Compound	Symmetry	Functional	Static ε_r	expt.
B1 F3 Lu2 O3	R32	HSE	9.1	-
Li1 Na1 O4 W1	Cc	r²SCAN	5.1	-
PdSnS	Pca21	r²SCAN+rVV10	31.5	-
Li4Ba3SrF12	Im-3m	GGA-PBEsol	20.9	-
Na5SbS4Cl2	Amm2	r²SCAN+rVV10	6.0	-
La2 O4 Sr1	Pnma	r²SCAN	28.9	-
Pb2MgWO6	R3	HSE	97.3	Pb2MgWO6 (Pnma): static permittivity 140 (ceramic, 298 K, approximate value)
O8 Sr2 Ti3	C2/m	r²SCAN	85.9	-
Ba1 N1 Nb1 O2	Pmc2₁	r²SCAN	33.6	-
Br3 Ge1 Na1	R3c	r²SCAN+rVV10	7.7	-
magnesium orthosilicate	P3̄m1	r²SCAN	7.5	Mg2SiO4 (forsterite, Pnma): static permittivity 6 (at 1 MHz, substrate ceramic)
RhGeSi2As3	P1	r²SCAN+rVV10	20.3	-
sodium azide	I4/mcm	r²SCAN	7.2	NaN3 (R-3m): static permittivity 6.4
ordered CuPSe₀.₅S₀.₅	Cc	r²SCAN	13.2	-
Bi1 Cs3 O4	Pnma	r²SCAN+rVV10	8.5	-
N3 Nb1 O2 Ti2	C2/m	r²SCAN	44.4	-
InI	Cmcm	r²SCAN+rVV10	44.3	static permittivity 26 (orthorhombic, 298 K)
RbBiSbF7	P21	r²SCAN	12.1	-
Au1 O2 Sc1	R3̄m	HSE	12.6	-
Cu1 S7 Sc3 Si1	P6₃	r²SCAN	21.5	-
F1 H1 Li2	P3m1	r²SCAN	5.0	-
rhombohedral silver bismuth selenide	R3̄m	r²SCAN+rVV10	70.5	-
Ho1 K1 O6 Ti2	Pmc2₁	r²SCAN	67.2	-
K1 Na2 O4 P1	Pmn2₁	r²SCAN+rVV10	5.7	-